Computed values

Compound & Space group & Case & Theory & Remark & Result \\
\hline
rhombohedral Sr$_{3}$RuO$_{6}$ & R-3 & - & DFT (r2SCAN) & - & nearest neighbours (Ru–O) 1.93 Å; nearest neighbours (Sr–O) 2.46 Å \\
hexagonal CaNb$_{4}$O$_{11}$ & P6$_{3}$22 & - & DFT (r2SCAN) & - & powder d 0.00 pm/V; largest d with pump and harmonic polarised alike 0.00 pm/V \\
O3-NaRhO$_{2}$ & R-3m & positive charge carriers (holes) & r2SCAN+SOC & The undoped crystal's own electrons and holes change the coefficient by 10 μV/K or more up to 10¹⁸ per cm³ at 900 K, and the second set's often at heavier doping and lower temperature too. Those values hang on the gap, and on giving electrons and holes the same relaxation time. r2SCAN usually makes a gap too narrow. HSE06 gives these bands a gap of 3.22 eV; The holes are so heavy that they may hop rather than move in bands, which the calculation assumes & Seebeck coefficient at 300 K (doping 1e+18 per cm³) 823 μV/K; Seebeck coefficient at 300 K (doping 1e+19 per cm³) 624 μV/K; Seebeck coefficient at 300 K (doping 1e+20 per cm³) 426 μV/K; Seebeck coefficient at 300 K (doping 1e+21 per cm³) 229 μV/K \\
trigonal BaGe$_{4}$O$_{9}$ & P321 & - & DFT (r2SCAN) & - & rms displacement at 298 K (Ba, c) 0.116 Å; rms displacement at 298 K (Ba, perpendicular to c) 0.089 Å; rms displacement at 298 K (Ge, c) 0.065 Å; rms displacement at 298 K (Ge, perpendicular to c) 0.069 Å; rms displacement at 298 K (O, c) 0.091 Å; rms displacement at 298 K (O, perpendicular to c) 0.088 Å \\